Computed values

- titanium disilicide (space group Fddd, orthorhombic), Ni at the Si position (NiSi), a < b < c: LAK + defect scattering theory (remark: not checked against measurements) Tr(Δρ_0)/(3c) (c → 0) 25.7 μΩ cm per at.%